Calculated properties

We ran DFT-PBEsol on B atoms dispersed at random in the lattice interstices of Rh (space group Fm-3m, cubic) (N_defects/N_sites = 2.9/100) and found that its closest B···B contact is 2.81 Å, its shortest B–Rh distance is 1.97 Å and its closest Rh···Rh contact is 2.55 Å. We ran DFT-PBEsol on a random distribution of B on the N sublattice of HfN (space group Fm-3m, cubic) (12.0 defects per 100 lattice sites, i.e. 24% of the N sublattice) and found that its closest B···B contact is 3.21 Å, its shortest B–N distance is 3.16 Å, its shortest B–Hf distance is 2.24 Å, its closest N···N contact is 3.09 Å, its shortest N–Hf distance is 2.21 Å and its closest Hf···Hf contact is 3.16 Å.